Simulation summary

ordered Ge0.25Si0.75O2 (P312), P312 ordering, 38% unlike pairs by DFT-PBEsol -> mass density 2.414 g/cm3, mean nearest-neighbour distance 1.630 angstrom, cell length a 5.084 angstrom, c-axis length 17.51 angstrom
W3Se5S, atomically thin sheet, biaxial in-plane strain ε = +2% by HSE06@PBE -> calculated E_g 1.98 eV
ordered Ta0.5Nb0.5Co3 (P4/mmm), biaxially strained by +0.8% in the (001) plane by DFT-PBEsol -> cell length a 5.122 angstrom, c-axis length 3.568 angstrom, mass density 11.13 g/cm3, mean nearest-neighbour distance 2.540 angstrom, min. Nb–1NN distance 2.539 angstrom, first-shell Nb bond distance (max.) 2.561 angstrom
GaAlAsSb (P3m1) by PET-MAD-S 1.6 (machine-learned potential) -> bulk elastic modulus 56 GPa
ordered MoS0.75Se0.75Te0.5 (Pm) by HSE06@PBE -> calculated smallest direct gap 1.426 eV
Ta7W (Im-3m), under biaxial strain of +4.5% in the (001) plane, other dimensions fixed by EAM (force field) -> E_strain 90.54 meV per atom, average in-plane stress (σ_xx + σ_yy)/2 (tensile > 0) 16.56 GPa
YSc2In3N6 (I4mm) by DFT-r2SCAN -> electron effective mass 0.35 m_e
ordered Mg0.75Zn0.25O (Cmmm) by DFT-PBEsol -> calculated smallest direct gap 3.147 eV
ordered Si0.5Ge0.5O2 (Cmmm) by SevenNet-0 (machine-learned potential) -> lowest Γ-point phonon frequency excluding acoustic modes (imaginary reported as negative) 200.9 cm-1
Cu2NI (C2) by revTPSS -> density of states within about 0.2 eV of the Fermi energy 0.673 states/eV per atom, mean magnitude of the group velocity on the Fermi surface 3.354 10⁵ m/s
YScAl2O6 (P-3m1), biaxially strained by -1.2% in the (10-10) plane by DFT (LDA) -> calculated smallest direct gap 4.264 eV
NbAlN2 (P3m1), on the lattice of NbVN2 by DFT-PBE -> ρ_0λ within the basal plane 15.22 10⁻¹⁶ Ω m², c-axis resistivity–mean free path product 12.82 10⁻¹⁶ Ω m²
Cd5ZnP2BiAs (Amm2) by DFT-PBE -> density of states within about 0.2 eV of the Fermi energy 0.090 states/eV per atom
Ca2SnPBr3 (P4/mmm) by DFT-PBEsol (remark: doubtful: the k-mesh, or the interpolation on it, may be too coarse) -> density of states within about 0.2 eV of the Fermi energy 0.112 states/eV per atom
GeSiCSn (P3m1) by PET-MAD-S 1.6 (machine-learned potential) -> volume 18.5 Å³ per atom
Si2C3 (R3m) by rev-vdW-DF2 -> E_form 0.48 eV atom⁻¹